Computed values

Crystal; Symmetry; Case; Functional; Result
TlLaTe2; P4/mmm; -; r2SCAN+rVV10; volume 32.7 Å³ per atom
Zr3P; Pnma; -; DFT (r2SCAN); net magnetic moment 0.00 μB per atom
Li2NiO2; Immm; start: r²SCAN; GW (G0W0 from r2SCAN); computed band gap 2.92 eV
LiGdRh4B4; F222; -; DFT (r2SCAN); computed band gap 0.00 eV
Ta2TcRu; Fm-3m; -; DFT (r2SCAN); net magnetic moment 0.00 μB per atom
Cs5CuSe3; P6_3/mmc; -; DFT-PBE; "density 3.62 g/cm³; energy above competing phases 8 meV/atom; cohesive energy 2.63 eV/atom"
FeF4; Im-3; -; DFT-PBE; "density 2.73 g/cm³; cohesive energy 3.83 eV/atom"
AlWO4; P-1; -; hybrid DFT (HSE06); computed band gap 1.78 eV